Simulation summary

IrAl (space group Pm-3m), randomly placed Ir vacancies, concentration 24% on the iridium sublattice, 11.8 per 100 sites overall / DFT-PBEsol / shortest distance from Ir to the nearest Ir: 2.86 Å / shortest distance from Ir to the nearest Al: 2.44 Å / shortest distance from Al to the nearest Al: 2.64 Å